When As2 Nb5 Si1 (I4/mcm, No. 140) is calculated with r2SCAN-L, the DOS within ~0.4 eV of E_F is 0.551 states/eV per atom.

We ran rev-vdW-DF2 on La substituting for Ca in Ca2Zn7Al (P-4m2) (1 in 8) and found that its DOS within ~0.4 eV of E_F is 0.441 states/eV per atom.

When Sc2Se (P-3m1) is calculated with v2-sregTM, the DOS within ~0.4 eV of E_F is 1.120 states/eV per atom.

We ran PBEsol on Mo1 N3 Ta1 W1 (P3, No. 143) and found that its DOS within ~0.4 eV of E_F is 0.575 states/eV per atom.

When a neutral Al vacancy in TiPdZnAl (F-43m) (32-atom cell) is calculated with HSE06, the DOS within ~0.4 eV of E_F is 0.290 states/eV per atom.

When La2RuIr3 (P63/mmc) is calculated with vdW-DF2, the DOS within ~0.4 eV of E_F is 0.789 states/eV per atom.

We ran HSEsol on Al3 Pd1 Sc3 Si2 (P31m, No. 157) and found that its DOS within ~0.4 eV of E_F is 0.323 states/eV per atom.

We ran MS0 on the Al(Si) defect in 1T-SiTe₂ (Al doping level: 11.1%) (remark: doubtful) and found that its DOS within ~0.4 eV of E_F is 0.344 states/eV per atom.

When the As(Si) defect in Hf1 Ni2 Si2 (I4/mmm, No. 139) (1 of 18 replaced) is calculated with r2SCAN, the DOS within ~0.4 eV of E_F is 0.491 states/eV per atom.

When the I(Te) defect in Hf3 Se6 Te2 Ti1 (P2/m, No. 10) (1 of 4 replaced) is calculated with OFR2, the DOS within ~0.4 eV of E_F is 0.359 states/eV per atom.

When Li substituting for Ta in D022 TaAl3 (I4/mmm) (1 in 9) is calculated with vdW-DF-C09, the DOS within ~0.4 eV of E_F is 0.215 states/eV per atom.

We ran HSE06 on Pb1 Pt3 Sb1 Zn1 (Amm2, No. 38) and found that its DOS within ~0.4 eV of E_F is 0.276 states/eV per atom and its enthalpy of mixing ΔH_mix from the Cmcm end members Pt₃ZnSb₂ and Pt₃ZnPb₂ is 0.678 meV/atom.

We ran optPBE-vdW on Mo3C2Si (P63/mmc) and found that its DOS within ~0.4 eV of E_F is 0.690 states/eV per atom.

We ran revTPSS on Ta7 W1 (P4̄m2, No. 115) and found that its DOS within ~0.4 eV of E_F is 1.036 states/eV per atom.

We ran PBEsol on the In(Mg) defect (3-fold site) in Ba6 Mg7 (R3̄m, No. 166) (1 of 14 replaced) and found that its DOS within ~0.4 eV of E_F is 1.036 states/eV per atom.

When the neutral Hᵢ defect in Al5 Ba5 In1 (P6̄m2, No. 187) (33 atoms per supercell) is calculated with PBEsol, the DOS within ~0.4 eV of E_F is 0.607 states/eV per atom.